Simulation summary

Crystal	Symmetry	Method	Result
PZT 50/50	Cm	r²SCAN	lead 6s occupation number per atom 1.8; occupied Pb 6s band center relative to the valence band maximum -5.56 eV; lead 6p occupation number per atom 0.9; occupied Pb 6p band center relative to the valence band maximum -3.12 eV; zirconium 4d occupation number per atom 1.8; occupied Zr 4d band center relative to the valence band maximum -3.41 eV
Ba₃AgSb₂O₉	P-3m1	r²SCAN	antimony 5p occupation number per atom 1.1; band center ε_5p − EF of occupied Sb states -5.40 eV; oxygen 2p occupation number per atom 5.2; band center ε_2p − EF of occupied O states -2.79 eV
Rb₂MoAs₂O₉	P-1	r²SCAN	arsenic 4p occupation number per atom 1.2; occupied As 4p band center relative to the valence band maximum -4.27 eV; oxygen 2p occupation number per atom 4.9; occupied O 2p band center relative to the valence band maximum -2.00 eV
SrCo2GeN	Cmcm	r²SCAN	cobalt 3d occupation number per atom 7.7; band center ε_3d − EF of occupied Co states -2.32 eV; germanium 4s occupation number per atom 1.5; band center ε_4s − EF of occupied Ge states -9.15 eV; germanium 4p occupation number per atom 3.3; band center ε_4p − EF of occupied Ge states -3.15 eV